First-principles data

A neutral Cu-on-Cr antisite in CuCrS2 (R3m) (28-atom cell) was studied in DFT (PBEsol), where its mean outward relaxation of the nearest neighbours around the defect equals 0.048 Å and its displacement d_max of the most displaced host atom equals 0.222 Å. Within r2SCAN meta-GGA, a neutral vacancy on the Sn sublattice (VSn) (site 3 of 3) in ordered Sn0.5Ge0.5 (P3m1) (24-atom cell) is found to have a mean outward relaxation of the nearest neighbours around the defect of -0.470 Å and a displacement d_max of the most displaced host atom of 0.569 Å. A neutral vacancy on the O sublattice (VO) (next to 1 Al and 3 Ga) in GaAlO3 (Cm) (30-atom cell) was studied in DFT (PBEsol), where its mean outward relaxation of the nearest neighbours around the defect equals -0.056 Å and its displacement d_max of the most displaced host atom equals 0.386 Å. Within DFT (PBE), a neutral vacancy on the C sublattice (VC) in Ge3C (P3m1) (36-atom cell) is found to have a mean outward relaxation of the nearest neighbours around the defect of -0.244 Å and a displacement d_max of the most displaced host atom of 1.535 Å. Within DFT (PBEsol), a neutral Zn-on-Mg antisite (ZnMg) (site 1 of 2) in ordered Mg0.75Zn0.25O (C2/m) (32-atom cell) is found to have a mean outward relaxation of the nearest neighbours around the defect of 0.026 Å and a displacement d_max of the most displaced host atom of 0.029 Å. Within r2SCAN meta-GGA, a neutral vacancy on the As sublattice (VAs) in Mo5As4 (I4/m) (27-atom cell) is found to have a mean outward relaxation of the nearest neighbours around the defect of 0.025 Å and a displacement d_max of the most displaced host atom of 0.108 Å. Within DFT (PBE), a neutral Te vacancy in Mg3SSeTe (P3m1) (54-atom cell) is found to have a mean outward relaxation of the nearest neighbours around the defect of -0.297 Å and a displacement d_max of the most displaced host atom of 0.578 Å. Within DFT (PBEsol), a neutral Ga-on-As antisite (GaAs) in Ga2NAs (P3m1) (36-atom cell) is found to have a mean outward relaxation of the nearest neighbours around the defect of -0.015 Å and a displacement d_max of the most displaced host atom of 0.153 Å. Within DFT-LDA, a neutral vacancy on the Al sublattice (VAl) in InGa2AlO6 (R3) (40-atom cell) is found to have a mean outward relaxation of the nearest neighbours around the defect of 0.204 Å and a displacement d_max of the most displaced host atom of 0.330 Å. Within r2SCAN meta-GGA, a neutral C vacancy in Nb2CN (P3m1) (36-atom cell) is found to have a mean outward relaxation of the nearest neighbours around the defect of -0.043 Å and a displacement d_max of the most displaced host atom of 0.327 Å. Within DFT (PBEsol), a neutral W-on-Si antisite (WSi) in tetragonal tungsten silicide (under -1.2% of biaxial strain in the (001) plane, 27-atom cell) is found to have a mean outward relaxation of the nearest neighbours around the defect of 0.020 Å and a displacement d_max of the most displaced host atom of 0.048 Å. Within DFT (PBEsol), a neutral vacancy on the N sublattice (VN) (site 4 of 5) in In6N5P (P3m1) (36-atom cell) is found to have a mean outward relaxation of the nearest neighbours around the defect of -0.073 Å and a displacement d_max of the most displaced host atom of 0.108 Å.